r²SCAN predicts that the (110) surface of Fr4HfTe4 (I-42m) (16.4 Å film) has a mean nearest-neighbour (NN) spacing of 3.260 Å, a vertical distance between the film's topmost and bottommost nuclei of 15.89 Å and a shortest interatomic distance d<sub>min</sub> of 2.690 Å.

GGA-PBEsol gives LaFe<sub>2</sub>Si(11-20) (#160) (5.9 Å thick film) a mean nearest-neighbour (NN) spacing of 2.455 Å, a vertical distance between the film's topmost and bottommost nuclei of 3.945 Å and a shortest interatomic distance d<sub>min</sub> of 2.248 Å.

GGA-PBEsol predicts that a slab model of the (101) surface of Pt<sub>4</sub>AgCu<sub>5</sub> (~8 Å slab cut parallel to {501} of the tetragonal parent structure, with Ru occupying the outermost Cu sites) has a mean nearest-neighbour (NN) spacing of 2.530 Å, a thickness d from the bottommost to the topmost atom of 7.944 Å and a d<sub>NN</sub> between a substituted site and the rest of the film of 2.469 Å.

r²SCAN gives Rh<sub>5</sub>Si<sub>3</sub>(010) (#55) (10.1 Å thick film) a mean nearest-neighbour (NN) spacing of 2.361 Å, a vertical distance between the film's topmost and bottommost nuclei of 9.223 Å and a shortest interatomic distance d<sub>min</sub> of 2.300 Å.

r2SCAN+D3(BJ) gives a freestanding sheet of NiI<sub>3</sub> (#148) (1 monolayer) a mean nearest-neighbour (NN) spacing of 2.660 Å, a thickness d from the bottommost to the topmost atom of 3.123 Å and a unit-cell parameter a of 6.665 Å.

r²SCAN predicts that a (010) slab of orthorhombic gersdorffite (nickel arsenide sulfide) (11.2 Å thick film) has a mean nearest-neighbour (NN) spacing of 2.286 Å, a vertical distance between the film's topmost and bottommost nuclei of 9.903 Å and a shortest interatomic distance d<sub>min</sub> of 2.245 Å.

HSE predicts that ordered CdS<sub>0.4</sub>Se<sub>0.6</sub>(100) (#119) (4.2 Å thick film) has a mean nearest-neighbour (NN) spacing of 2.519 Å, a vertical distance between the film's topmost and bottommost nuclei of 2.914 Å and a shortest interatomic distance d<sub>min</sub> of 2.453 Å.

r²SCAN gives WSi<sub>2</sub>C<sub>3</sub>(010) (#44) (19.1 Å thick film) a mean nearest-neighbour (NN) spacing of 1.872 Å, a vertical distance between the film's topmost and bottommost nuclei of 17.76 Å and a shortest interatomic distance d<sub>min</sub> of 1.758 Å.

HSE predicts that a (100) slab of potassium manganese trichloride (KMnCl<sub>3</sub>) (#127) (3.4 Å thick film) (remark: not the ground state) has a mean nearest-neighbour (NN) spacing of 2.542 Å, a vertical distance between the film's topmost and bottommost nuclei of 2.237 Å and a shortest interatomic distance d<sub>min</sub> of 2.325 Å.

r²SCAN gives FePt<sub>3</sub>(10-11) (#194) (9.7 Å thick film) a mean nearest-neighbour (NN) spacing of 2.614 Å, a vertical distance between the film's topmost and bottommost nuclei of 8.741 Å and a shortest interatomic distance d<sub>min</sub> of 2.499 Å.

HSE predicts that RbCa<sub>2</sub>Cl<sub>5</sub>(100) (#71) (10.5 Å thick film) has a mean nearest-neighbour (NN) spacing of 2.785 Å, a vertical distance between the film's topmost and bottommost nuclei of 9.966 Å and a shortest interatomic distance d<sub>min</sub> of 2.631 Å.

r²SCAN gives BaSrIrGa(11-20) (#160) (8.7 Å thick film) a mean nearest-neighbour (NN) spacing of 2.746 Å, a vertical distance between the film's topmost and bottommost nuclei of 7.138 Å and a shortest interatomic distance d<sub>min</sub> of 2.405 Å.

r²SCAN gives the (100) surface of YRuO3 (Pnma) (11.6 Å film) a mean nearest-neighbour (NN) spacing of 2.045 Å, a vertical distance between the film's topmost and bottommost nuclei of 10.76 Å and a shortest interatomic distance d<sub>min</sub> of 1.925 Å.

r²SCAN gives the (010) surface of ScInAl2N4 (C2/m) (4.6 Å film) a mean nearest-neighbour (NN) spacing of 2.038 Å, a vertical distance between the film's topmost and bottommost nuclei of 3.508 Å and a shortest interatomic distance d<sub>min</sub> of 1.949 Å.

r²SCAN gives Hf<sub>2</sub>ZrN(100) (#65) (9.6 Å thick film) a mean nearest-neighbour (NN) spacing of 2.227 Å, a vertical distance between the film's topmost and bottommost nuclei of 7.594 Å and a shortest interatomic distance d<sub>min</sub> of 2.178 Å.

r²SCAN gives Ti<sub>2</sub>TaGe<sub>6</sub>(001) (#21) (13.5 Å thick film) a mean nearest-neighbour (NN) spacing of 2.625 Å, a vertical distance between the film's topmost and bottommost nuclei of 11.51 Å and a shortest interatomic distance d<sub>min</sub> of 2.583 Å.